First-principles data

[r²SCAN+SOC] La₃Ir₂PtSn₃(101̄0) surface (#189), 13.0 Å thick layer (remark: doubtful: it includes the strain energy of another functional's geometry): γ_surf = 1.1 J/m2